First-principles data

Compound  Space group  Theory  Result
EuO₆RuSr₂  P2₁/c  r2SCAN shifted to the HSE06 gap  n∞ 2.26; optical dielectric constant 5.12; index of refraction at 589 nm 2.45; long-wavelength Δn 0.045; birefringence (λ = 589 nm) 0.109; threshold energy for direct absorption of 1 per micrometer 2.52 eV
MgCoSi2  Cmcm  r2SCAN meta-GGA  DOS(EF) 0.33 per eV per atom
Ge₂NiYb  Immm  r2SCAN meta-GGA  enthalpy of formation -0.64 eV atom⁻¹
Ba3AlP3  Cmce  r2SCAN+rVV10  B0 45 GPa